Calculated properties

## CaZrO₃/KTaₓNb₁₋ₓO₃ (x = 0.75) heterojunction, (001) orientation, at the in-plane lattice constant of CaZrO₃
a dielectric-dependent hybrid + SOC results
remark: this method failed a lab check: barrier for electrons
conduction-band offset (KTa₀.₇₅Nb₀.₂₅O₃ minus CaZrO₃): -2.333 eV